| crystal | symmetry | case | functional | remark | static k value |
|---|---|---|---|---|---|
| CsAcSe₂ | R3̄m | - | r²SCAN+D3(BJ)-ATM | - | 11 |
| Ca₂OsO₆ | P3̄ | - | PBEsol | doubtful | 33 |
| RbIrTe2 | P63/mmc | - | PBEsol | doubtful | 15 |
| YAgO₂ | P6₃/mmc | under an applied pressure of 8 GPa | r2SCAN | - | 9 |